Calculated properties

Formula  System  Method  Remark  Cl 2p3/2 binding energy (referenced to the vacuum level of the adsorbate-free surface, calibrated to one measured line) [eV]
amorphous HfO2 with 6.7 OH per nm²  Cl atom (in C2H6ClSi; bonded to Si; accepting an H bond from O) of reacted SiMe2Cl2 (split into C2H6ClSi (on O) and Cl (on Hf)), coverage 0.84 per nm²  r²SCAN ΔSCF on r²SCAN+rVV10 geometries  its lab check passed, but had no case like this; one small patch, and a learned potential made the glass; other products may be lower  204.28